Calculated properties

wurtzite zinc monosulfide, started as wurtzite | r²SCAN | E − E(P63mc, form 1): 2.20 meV/atom